Simulation summary

r²SCAN+rVV10 gives a surface Co atom (bonded to 7 Si, and to N of the adsorbate; 0.6 Å below the adsorbate-free surface's top heavy atom) beside intact adsorbed Co(CO)3(NO) on bare CoSi2(111), ending in a Si-Co-Si trilayer (coverage 0.91 per nm²) (remark: at best metastable, as a reacted form is lower) a shortest Co–Si bond of 2.25 angstrom, a d$_{max}$(Co–Si) of 2.40 angstrom and a substrate–adsorbate bond distance d(Co–N) of 1.88 angstrom.